elementary step CH3CH2C(O)CCHCCHCH* + * → CH3CH2C(O)CCHC* + C2H2* on Mo(110) by rev-vdW-DF2 (remark: this method missed its lab check; the barrier may be too low, as DFT didn't follow the whole path) -> activation barrier from the adsorbed reactant 0.60 eV